First-principles data

scandium hafnium nitride (Sc2Hf3N4) [P-3m1, no. 164], (10-10) slab, 8.3 Å thick layer by DFT-PBEsol -> DOS within ~0.2 eV of E_F 0.567 states/eV per atom
intermetallic VRh2Ga(110) surface [P4/mmm, no. 123], 7.9 Å thick layer by DFT-r2SCAN -> DOS within ~0.2 eV of E_F 0.787 states/eV per atom
trimanganese silicide [Fm-3m, no. 225], Bi_Si defect, 12.5% Bi substitution by DFT-PBEsol (remark: doubtful) -> DOS within ~0.4 eV of E_F 0.911 states/eV per atom, spin polarization around the Fermi energy 65.18 %, total spin moment per cell 9.446 μ_B, largest local magnetic moment (spin contribution) 2.388 μ_B
Bi12S23I [Cm, no. 8] by PBEsol+D3(BJ) -> largest local magnetic moment (spin contribution) 0.502 μ_B
Sn2HfS3Se3, Pb_Sn defect (next to 4 S and 2 Se) in a sheet, 16.7% Pb substitution by DFT-PBEsol -> IP 5.99 eV
ordered MoGe0.75Si1.25 [P4mm, no. 99], Ta_Mo defect (site 4 of 4), 1 of 16 replaced by DFT-PBEsol -> substitutional energy 0.20 eV
Al2Cu, (010) film, about 8 Å thick ({110} on the underlying cubic axes), with Ru for the outermost Cu by DFT-PBEsol -> mean nearest-neighbour (NN) spacing 2.463 Å, distance between the outermost atomic planes 7.356 Å, separation between a replacement atom and the closest atom in the rest of the thin film 2.462 Å
intermetallic Y3Cu4Zn2(110) surface [C2/m, no. 12], 7.8 Å thick layer by HISS -> DOS within ~0.2 eV of E_F 0.644 states/eV per atom
V11Pt [Immm], (001) surface, 18.7 Å film by DFT-r2SCAN -> mean nearest-neighbour (NN) spacing 2.504 Å, slab thickness d between the centres of the outermost atoms 16.64 Å, closest atom–atom distance 2.421 Å
barium bismuth sulfide (Ba4Bi2S) [C2/m, no. 12], (001) slab, 8.4 Å thick layer by PET-OMat-S+D3(BJ) (machine-learned potential) -> specific surface energy 0.47 J m-2
NbGeTe4 [Cmc21], sheet, 1 layer by DFT-r2SCAN -> electron work function 4.48 eV
lithium niobate-type magnesium titanate, Ta_Ti defect, 1 of 8 replaced by BLYP -> calculated width of the largest electronic gap close to E_F 3.434 eV, calculated energy gap between occupied and unoccupied states 0.000 eV [measured: undoped MgTiO3 (R-3): band gap = 3.7 eV (298 K)]
protactinium dioxide(110) surface [Fm-3m, no. 225], 3.8 Å thick layer by HISS (remark: doubtful: it includes the strain energy of another functional's geometry) -> specific surface energy 1.12 J m-2
lanthanum zinc silicide (LaZn3Si) [I4mm, no. 107] by MACE-MPA-0 (machine-learned potential) (remark: without LO-TO splitting) -> top zone-centre optical mode 303 1/cm
nickel germanide (Ni3Ge2) [R-3m, no. 166], (0001) slab, 12.2 Å thick layer by vdW-DF-cx -> electron work function 4.81 eV
cubic perovskite cesium manganese chloride, neutral V_Cl defect, 40-atom host supercell by DFT-r2SCAN (remark: doubtful: the moment doesn't fit the electron count, so bands are partly filled on this k-mesh) -> total spin moment per cell 0.771 μ_B, largest local magnetic moment (spin contribution) 4.467 μ_B
intermetallic Ti2NbCo3 [Imma, no. 74], neutral Ti_Nb defect, 24-atom host supercell by DFT (LDA) -> DOS within ~0.4 eV of E_F 0.912 states/eV per atom
Cd7Se3Te4 [P1], Sb substituting for Se (site 2 of 3), 1 in 6 by DFT-r2SCAN -> lattice parameter a 4.521 Å, unit cell dimension b 7.821 Å, cell length c 13.65 Å, average distance from the impurity site to the 4 nearest atoms 2.769 Å, volume change per atom 1.284 %
Mg2CdZn2Se5 [R3m], (11-20) surface, 6.2 Å film by HISS -> IP 6.64 eV
NiAs-type AlP [P63/mmc], O substituting for P, 1 in 24 by vdW-DF3-opt2 (remark: doubtful) -> DOS within ~0.4 eV of E_F 0.157 states/eV per atom
SnPb2O4 [P1] by r2SCAN+rVV10 -> Pb–neighbour distance averaged over the 3 closest atoms 2.208 Å
SnGeS2Se2 [P21/m, no. 11], 2D sheet, number of layers: 1 by HISS (remark: doubtful) -> electron band mass 0.34 m_0
Tl2Te [P-3m1] by DFT-HSE06 -> calculated E_g 0.42 eV
CaTi2O4 [Cmcm], Cu substituting for Ca, 1 in 6 by DFT-HSE06 -> substitutional energy 4.22 eV